monoclinic Ba2LaTaO6 in C2/m by r²SCAN => bulk over shear modulus 2.90, longitudinal sound speed 5.21 km/s, transverse sound speed 2.53 km/s, mean sound speed 2.84 km/s, Debye temperature 335 K, minimum lattice thermal conductivity 0.89 W/(m K)
monoclinic Rh4Pt3Cu in C2/m by r²SCAN => mean Bader basin volume (Rh) 13.8 Å³, mean Bader basin volume (Pt) 15.8 Å³, mean Bader basin volume (Cu) 10.2 Å³